First-principles data

- SrYbAsI [R3m]: HSE06 hybrid DFT theoretical VBM–CBM gap 1.36 eV
- Hf-Co-In compound Hf5Co2In4 [Pbam]: r2SCAN meta-GGA number of 5d electrons per hafnium atom in filled states 3.1, barycentre of the filled part of the Hf 5d band referenced to the Fermi energy -2.28 eV, number of 3d electrons per cobalt atom in filled states 7.8, barycentre of the filled part of the Co 3d band referenced to the Fermi energy -2.34 eV, number of 5s electrons per indium atom in filled states 1.0, barycentre of the filled part of the In 5s band referenced to the Fermi energy -6.61 eV
- Sc(ClO4)2(OH)·H2O [P2_1/c]: r2SCAN+rVV10 first-order pressure coefficient of the electronic gap 75.8 meV/GPa, theoretical slope of E_g versus the natural logarithm of volume -1.37 eV, theoretical slope of the minimum direct gap vs. ln(V/V_0) -1.39 eV, bulk modulus 18.1 GPa
- Cu3N [Pm-3m]: r2SCAN meta-GGA B/G 3.13, v_l 5.43 km/s, transverse sound velocity 2.57 km/s, average sound velocity 2.89 km/s, T_D 361 K, κ_L,min 1.0 W/m·K
- C6H12O2N2 [P-1]: r2SCAN+rVV10 abs(C_Q) for N 3.04 MHz, highest zero-field quadrupole resonance frequency of the N nuclei 2.50 MHz
- manganese tin antimonide (MnSnSb) [Fmmm]: r2SCAN meta-GGA shortest Mn–Sb bond length 2.86 Å, shortest Mn–Sn bond length 2.94 Å
- AgSn2BrCl4 [C2/m]: r2SCAN+rVV10 shifted to the HSE06 gap lowest photon energy with direct absorption coefficient α_dir ≥ 1 μm⁻¹ 3.55 eV, theoretical optical absorption onset relative to E_g 0.24 eV, lowest photon energy with direct absorption coefficient α_dir ≥ 10 μm⁻¹ 3.86 eV, linear absorption coefficient (direct transitions, 589 nm) 0.00 per μm, ideal solar conversion efficiency of a 0.5 micron thick PV cell without phonon-assisted absorption 1.0 %
- bismuth thorium telluride (BiTh4Te3) [P4/mmm]: r2SCAN+rVV10 density of states at the Fermi level with spin-orbit coupling 0.55 per eV per atom
- NiIr [I41/amd]: r2SCAN meta-GGA average volume per atom 12.4 Å3/atom
- ZrGeTe3Se [Cmc2_1]: r2SCAN+rVV10 m*_DOS,h 0.82 m_e, N_V (300 K) 1.9e+19 per cm³, splitting of the top two valence bands 0.09 eV
- Hf-Zr-Mn compound Hf3Zr2Mn [Cmmm]: r2SCAN meta-GGA unscreened Drude plasma energy 3.30 eV, lowest bare plasma energy over all polarisations 2.69 eV, lowest volume plasmon energy E_p 17.10 eV, solar absorptance α_s (opaque) 42 %, fraction of daylight transmitted by a 10-nm-thick film 19 %, spectral width of the indefinite-permittivity range 0.00 eV
- MnIrSb6 [C2/m]: r2SCAN+rVV10 Mn spin moment magnitude (with SOC) 3.28 μ_B